Computed values

| crystal | symmetry | experimental value | theory | result |
|---|---|---|---|---|
| TaBiO$_4$ | I4$_1$/a | TaBiO4 (phase not stated): band gap 2.6 eV | DD-r2SCANH | calculated band gap 5.2 eV |
| Be2CdZnTe4 | I-4 | - | mTASK | mean electron mass 0.36 electron masses |
| ScLuCsF$_7$ | Amm2 | - | r2SCAN | density 5.084 g/cm³; mean distance to the nearest neighbour 2.193 Å; lattice constant a 4.227 Å; lattice constant b 6.702 Å; lattice constant c 11.20 Å; mean distance from Sc to its 7 nearest neighbours 2.107 Å |
| Al$_2$RhBa | R$\bar{3}$m | - | r2SCAN-L | density of states within about 0.2 eV of the Fermi level 0.737 states/eV per atom; mean Fermi velocity 4.846 10⁵ m/s |